crystal; symmetry; method; computed direct band gap [eV]; computed energy gap including spin-orbit interaction [eV]; computed Eg^dir (with SOC) [eV]
PbS2 (lead sulfide); Pa-3; HSE06 hybrid DFT; 1.84; 1.00; 1.00